Calculated properties

alpha-cristobalite SiO₂ (101) surface carrying 4.9 × 10¹⁴ single silanols/cm², band of the twist of CH2 bonded to C and Zn (mixed with the rock of CH3 bonded to C; one mode per cell) at the reacting site after the step Hf-O-H* + ZnEt2 → Hf-O-ZnEt* + C2H6 (earlier: HfCl4 binds at O-H and loses Cl as HCl, then H2O replaces the grafted group's Cl with OH, releasing HCl (three times)), simulation cell of 1.6 nm² | DFT (PBEsol) (remark: not checked against measurements; another conformer than in r2SCAN+rVV10; the product may have lower forms) | out-of-plane IR intensity per cell: 0.2 km/mol